Simulation summary

r2SCAN+rVV10 run on (OH + H)/AlN(10-10) at full coverage (one OH atop each surface Al, one H atop each surface N), band of the N-H stretch of weakly hydrogen-bonded NH bonded to three Al (6 modes per cell), in-plane cell area of 0.9 nm² finished: harmonic wavenumber of the band's lowest mode = 3332 cm-1, harmonic wavenumber of the band's highest mode = 3337 cm-1
r2SCAN+rVV10 run on amorphous SiO2 with 4.1 OH/nm², band of the antisymmetric deformation of CH3 bonded to C (mixed with the scissor of CH2 bonded to C and N; antisymmetric deformation of CH3 bonded to N; 6 modes per cell) at the reacting site after the step O-H* + Hf(NEtMe)4 → O-Hf(NEtMe)3* + HNEtMe, in-plane cell area of 1.5 nm² (remark: such values missed their lab check in r2SCAN+rVV10; one small patch, and a learned potential made the glass; the product may have lower forms) finished: harmonic wavenumber of the band's lowest mode = 1473 cm-1, harmonic wavenumber of the band's highest mode = 1490 cm-1